Simulation summary

[r2SCAN+rVV10] SrInAlS4 [Cmcm] (remark: elastically unstable): 44 component of the elastic stiffness tensor in Voigt notation = -5.6 GPa, 55 component of the elastic stiffness tensor in Voigt notation = 10.2 GPa, 66 component of the elastic stiffness tensor in Voigt notation = 7.8 GPa
[r²SCAN] CuTiO3 [P-1]: 11 component of the elastic stiffness tensor in Voigt notation = 310 GPa, 12 component of the elastic stiffness tensor in Voigt notation = 138 GPa, 13 component of the elastic stiffness tensor in Voigt notation = 113 GPa, 22 component of the elastic stiffness tensor in Voigt notation = 246 GPa, 23 component of the elastic stiffness tensor in Voigt notation = 87.4 GPa, 33 component of the elastic stiffness tensor in Voigt notation = 271 GPa